Computed values

the aqueous cleavage of the Si-C bond of SiF3-CH3 (a cluster model of a low-k organosilicate) by OH⁻, 4 further explicit waters, etchant at 1 mol/L, associative path by ωB97M-V/SMD//B3LYP-D4 (remark: this method missed its lab check) → electronic energy of the exit-channel complex relative to the separated-reactant asymptote -211.5 kJ mol⁻¹
surface reaction hfac(ads) + CH₃CH₂OH(ads) → Hhfac(ads) + CH₃CH₂O(ads) on Ru(0001), Hhfac: hexafluoroacetylacetone (enol), hfac: hexafluoroacetylacetonate by rev-vdW-DF2 (remark: this method missed its lab check; a lower minimum lies just before the saddle; no saddle was found on the path) → top of the proposed energy profile, referenced to the individually adsorbed reactants 0.09 eV
AlB2-type NbB2 in P6/mmm, (0001) top surface, current along [11-20], single crystal with fully diffuse surfaces by r2SCAN + a Boltzmann size-effect model (remark: not checked against measurements; its bulk resistivity comes from a calculation that missed its lab check) → thin-film resistivity at 295 K and 5 nm thickness 15.8 μΩ-cm, thin-film resistivity at 295 K and 10 nm thickness 12.9 μΩ-cm, thin-film resistivity at 295 K and 20 nm thickness 11.3 μΩ-cm
polar dissociation of an isolated RuH₂(CO)₄ molecule to RuH₂(CO)₃⁻ and CO⁺ by electron impact by ωB97M-V//ωB97X-D3(BJ) (remark: not checked against measurements) → thermodynamic threshold (T = 0 K) 14.18 eV
an isolated pair of neutral Ar and Bi atoms, lowest electronic state found, positive if the Bi end is positive by scalar-relativistic r2SCAN → electric dipole moment at an internuclear distance of 1.3 Å -4.46 D, electric dipole moment at an internuclear distance of 1.4 Å -4.65 D, electric dipole moment at an internuclear distance of 1.5 Å -4.63 D, electric dipole moment at an internuclear distance of 1.6 Å -4.47 D, electric dipole moment at an internuclear distance of 1.8 Å -3.94 D, electric dipole moment at an internuclear distance of 2 Å -3.33 D
8-formula-unit SrTiO₃ perovskite supercell with 4 La substituted for Sr and 4 Sc for Ti, P1, one SQS, σij = 0, pseudocubic frame with a ≤ b ≤ c by PBEsol on r2SCAN+rVV10 geometries (remark: this method missed its lab check) → a-axis high-frequency permittivity ε∞ 5.37, b-axis optical permittivity 5.39, optical-frequency dielectric constant for E ∥ c 5.47
polar orthorhombic (Pca21) ZrO₂ with Ni on 3.12% of the cation sites and compensating vacancies on 1.56% of the O sites, zero pressure, single Zr₃₁NiO₆₃ SQS realization, uniform (no nucleation or domain walls) switching via Pbcm with through-plane O displacement past the cations by r²SCAN (remark: not checked against measurements) → energy barrier to polarisation reversal, ΔEb 141.7 meV per formula unit, ΔE between final and initial polarization states, E_final − E_initial, with dopants kept on their original sites 0.0 meV per formula unit, Ps = ΔP/2 along the c axis 67.7 μC cm⁻²
gas-phase reaction GeH3(tBu) → GeH4 + Me2C=CH2 by r2SCAN-D4//PBE0-D3(BJ) (remark: not checked against measurements) → ΔH_298K for the reaction 88.2 kJ mol⁻¹